Calculated properties

We ran hybrid DFT (HSE06) on the N_C-Al_C complex in C [Fd-3m, #227] (charge -1, spin 1/2, about Cs symmetry, nucleus: N with 2 C at 1.41 Å and 1 Al at 1.71 Å, part of the defect, 1.99 Å from the atom with the most spin) and found that its net p spin on the atom (in its PAW sphere) is 0.142 electrons.

We ran r2SCAN ΔSCF on r2SCAN+rVV10 geometries on a surface O atom (bonded to H and Hf, and to Sn of the adsorbate; 0.1 Å below the adsorbate-free surface's top heavy atom; one of 2 alike) beside the adsorbed product of the step O-H* + Sn(NMe2)4 → O-Sn(NMe2)3* + HNMe2 on hydroxylated monoclinic HfO2(-111), with 2.3 terminal OH, 2.3 bridging OH and 2.3 H2O per nm² (coverage 0.76 per nm²) (remark: its lab check passed, but had no case like this; the product may have lower forms) and found that its core-level O 1s binding energy (from the vacuum level of the adsorbate-free surface, calibrated to one measured line) is 536.37 eV, its core-level O 1s binding-energy shift (relative to the substrate's own line) is 1.64 eV, its initial-state part of the O 1s shift (relative to the substrate's own line) is 0.74 eV and its final-state (screening) part of the O 1s shift (relative to the substrate's own line) is 0.90 eV.

We ran TASK on a V_O–F pair near the SiO2/GaN(1-100) heterointerface (0.7 Å into the amorphous SiO2 from interface 1) (remark: one site in one model; a metastable level in HSE06; the same calculation in HSE06 missed its lab check) and found that its transition level above valence band of GaN (0/-1) is 2.86 eV.

We ran r2SCAN+rVV10 on polar orthorhombic (Pca21) Hf0.5Zr0.5O2 with Mg on 3.12% of the cation sites and compensating vacancies on 1.56% of the O sites ((001) film at +1% biaxial strain, one quasi-random Zr16Hf15MgO63 cell, lowest unconstrained path found for polarization reversal in 32 formula units) (remark: the saddle is unconfirmed) and found that its volume per cation site (at the transition state) is 34.34 Å³ and its calculated band gap (at the transition state) is 4.15 eV.

When gaseous CaMe2 (name: dimethylcalcium) is calculated with G0W0@ωB97X-D3(BJ)//ωB97X-D3(BJ) (remark: not checked against measurements), the binding energy of occupied level 2 (counted from the highest, with levels of like energy grouped) is 8.6 eV, the binding energy of occupied level 3 (counted from the highest, with levels of like energy grouped) is 12.3 eV and the binding energy of occupied level 4 (counted from the highest, with levels of like energy grouped) is 20.2 eV.

When Pd_Sb in stibnite Sb2S3 [Pnma, #62] (on the 4c site with 5 S neighbours at a mean 2.70 Å, with the pure elements as reservoirs) is calculated with hybrid DFT (HSE06) (remark: a hybrid suits this metal reservoir poorly; not checked against measurements), the formation energy with Fermi level in mid gap is 0.34 eV, the most stable charge with Fermi level in mid gap is -1 e, the formation energy with Fermi level at valence band top (charge +1) is 0.43 eV, the formation energy with Fermi level at valence band top (charge 0) is 0.65 eV, the formation energy with Fermi level at valence band top (charge -1) is 1.26 eV and the formation energy with Fermi level at valence band top (charge -3) is 3.94 eV.

We ran optB88-vdW//rev-vdW-DF2 on adsorbed Si2H6 on the Si-terminated (111) surface of C54-phase TiSi2 at a CH3 precoverage of 10.3 nm⁻² (1.36 nm² cell) (remark: the same calculation in rev-vdW-DF2 missed its lab check on clean surfaces; the surface itself rearranges; the layer rearranges into a lower form than its reference; an adsorbed state may be short-lived; the layer has a lower arrangement that the search missed; may include a further rebuilding of the surface; it binds differently on the clean surface) and found that its change in adsorption energy from the clean surface (positive if weaker) is 0.09 eV.

When the Ca_Al-C_O complex in alpha-Al2O3 [R-3c, #167] (charge 0, spin 1/2, about C1 symmetry, nucleus: O with 3 Al at 1.82 to 2.07 Å, 2.38 Å from the atom with the most spin) is calculated with hybrid DFT (HSE06) (remark: this charge is never the stable one), the principal ¹⁷O hyperfine value (smallest in size) is -58.6 MHz, the principal ¹⁷O hyperfine value (middle in size) is -59.1 MHz, the principal ¹⁷O hyperfine value (largest in size) is -116 MHz and the core-polarization part of the isotropic ¹⁷O hyperfine coupling is 15.1 MHz.

We ran r2SCAN+rVV10 on the reaction Cl* → Cl(g) (desorption of a radical) at a surface C atom on otherwise H-covered diamond(111) (a neighbouring C bears H, 0.88 nm² cell) (remark: not checked against measurements) and found that its desorption energy is 3.74 eV.

When the Mg_Si-B_Si complex in β-Si3N4 (charge 0, spin 1/2, about C1 symmetry, nucleus: Si with 4 N at 1.70 to 1.85 Å, 1.85 Å from the atom with the most spin) is calculated with r2SCAN on HSE06 geometries (remark: the isotropic part lacks core polarization), the isotropic ²⁹Si hyperfine coupling a is 22.9 MHz and the axial ²⁹Si hyperfine coupling b (A∥ = a + 2b) is 0.77 MHz.

We ran DD-r2SCAN on the Nb_Zr-F_O complex in monoclinic ZrO2 [P2_1/c, #14] (in its lowest form at each charge) (remark: the pair may not be bound; not checked against measurements) and found that its relaxation volume (charge +2, Fermi level at the valence band top) is -4.9 Å³, its relaxation volume (charge +2, Fermi level at the conduction band bottom) is -4.3 Å³, its slope of the formation energy with tensile biaxial strain in the (001) plane (charge +2, Fermi level at the valence band top) is 131 meV/% and its slope of the formation energy with tensile strain under uniaxial stress along [100] (charge +2, Fermi level at the valence band top) is 103 meV/%.

We ran DFT (r2SCAN) on a freestanding 0.56-nm-diameter nanowire oriented along the [110] direction of OsSi [Pm-3m, #221] (8 atoms per repeat, as Os4Si4, 300 K, current along the wire) (remark: not checked against measurements; magnetic here, unlike the bulk, perhaps spuriously) and found that its ballistic conductance is 2.24 G₀, its ballistic conductance per cross-sectional area is 0.711 ×10¹⁵ S/m², its ratio to the bulk's ballistic conductance per area is 1.56, its ratio to the bulk's conductivity (at the same constant relaxation time) is 0.674 and its share of the ballistic conductance in the majority spin channel is 45 %.